Simulation summary

## breaking of the silicon-silicon bond in SiH(SiH₃)₂-SiH₃ (a molecular model of silicon) by the NH₂O⁻ ion in water, explicit solvation by 3 further H2O, 1 mol dm⁻³ etchant, by an associative mechanism
DLPNO-CCSD(T)/CBS//B3LYP-D4 plus ωB97M-V/SMD solvation results
remark: this method missed its lab check; no saddle was found, so a constrained structure stands in for it
Gibbs energy of the second transition state relative to the separated reactants (Si-Si breaks, 25 °C): 63.4 kJ/mol

## the aqueous cleavage of the Si-Br bond of SiH3-Br by F⁻, 3 further explicit waters, etchant at 1 mol/L, associative path
r2SCAN-D4/SMD//B3LYP-D4 results
remark: this method missed its lab check; no saddle was found, so a constrained structure stands in for it
Gibbs energy of the second transition state relative to the separated reactants (Si-Br breaks, 25 °C): -16.2 kJ/mol

## reaction of HF with NbO(OH)₂–ONbO(OH)₂ (model compound for Nb₂O₅) that cleaves the Nb–O linkage in aqueous solution, microsolvated by 3 extra waters, 1 mol/L etchant, metal binds the entering ligand first
PBE0-D3(BJ)/SMD//B3LYP-D4 results
remark: this method missed its lab check; no saddle was found, so a constrained structure stands in for it; includes the metal's uptake of water; the metal may hold too few waters; forms with a further bridge, which can be much lower, were left out
Gibbs energy of the second transition state relative to the separated reactants (Nb-O breaks, 25 °C): 1.9 kJ/mol

## neutral Si–N hydrolysis of Si(OH)₂F-NHSiH₃ (Si3N4 cluster model) in water, associative mechanism, in pure water, 3 extra water molecules treated explicitly
r2SCAN-D4/SMD//B3LYP-D4 results
remark: this method missed its lab check; in ωB97M-V/SMD it lies below a neighboring minimum, so is no barrier from that side
Gibbs energy of the second transition state relative to the separated reactants (H transfer, 25 °C): 31.0 kJ/mol

## aqueous cleavage of the Si-N bond of Si(OSi(OH)3)(OH)2-NHSiH3 (a cluster model of nitride with silica on it) by water, associative mechanism, in pure water, 3 extra water molecules treated explicitly
r2SCAN-D4/SMD//B3LYP-D4 results
remark: this method missed its lab check; in ωB97M-V/SMD it lies below a neighboring minimum, so is no barrier from that side
Gibbs energy of the second transition state relative to the separated reactants (2 H transfers, 25 °C): 44.9 kJ/mol

## the aqueous cleavage of the Si-O bond of Si(OSiH3)(OH)2-OSiH3 (a cluster model of SiO2) by HF, 2 further explicit waters, etchant at 1 mol/L, associative path
r2SCAN-D4/SMD//B3LYP-D4 results
remark: this method missed its lab check; in ωB97M-V/SMD it lies below a neighboring minimum, so is no barrier from that side
Gibbs energy of the second transition state relative to the separated reactants (H transfer, 25 °C): 35.4 kJ/mol